SrSn₂O₃ (Pcca), gap: HSE06
functional: the Bethe-Salpeter equation (on r²SCAN's bands, from HSE06's gap)
photon energy of the first bright exciton (counted from HSE06's gap): 2.70 eV